* CuAgSbO3 (Pc), at 5 GPa: HSE06 computed bandgap 2.51 eV
* C₇H₆N₄Te (P1̄): rVV10 (remark: doubtful: the cell isn't fully relaxed; without LO-TO splitting) top zone-centre optical mode 3077 cm⁻¹
* Ru10CuPd (P-6m2): PBEsol V/N 13.3 Å3/atom
* ZrGeO4 (I41/amd): r2SCAN elastic stiffness constant C33 441.8 GPa, elastic stiffness constant C44 90.72 GPa, ν (Hill average) 0.316, aggregate compressional wave velocity VP 7.870 km/s, speed of sound (shear waves, polycrystal) 4.085 km/s, Debye temperature ΘD from the average sound velocity 598.1 K